Simulation summary

Formula & Space group & System & Method & Theoretical lowest direct bandgap [eV] \\
\hline
monoclinic GePtS$_2$Se$_2$ & P2/m, no. 10 & ultrathin sheet, layer count 2 & rVV10 & 1.100 \\
monoclinic GeSiN$_2$O (100) surface & P2$_1$, no. 4 & film thickness 9.6 Å & PBE & 3.072 \\